{"formula": "SiCl3N(CH3)2* → SiCl2N(CH3)2* + Cl* on the Si-terminated (10-11) surface of hexagonal MoSi2", "xc": "rev-vdW-DF2", "remark": "the saddle is mainly another motion than the bond's breaking", "Si-Cl bond length in the transition state (breaking bond) [Å]": 2.19, "abs(ν_imag) at the TS, rigid slab [cm⁻¹]": 44, "net Bader charge of the adsorbate at the transition state [e]": -0.56, "ΔE_ZPE‡ for the forward reaction [eV]": -0.01}